Calculated properties

DFT-PBEsol gives MoFe2Al (Fm-3m) a θ_D^el of 436.9 K.

DFT-PBEsol predicts that Heusler TmAu2In has a θ_D^el of 156.5 K.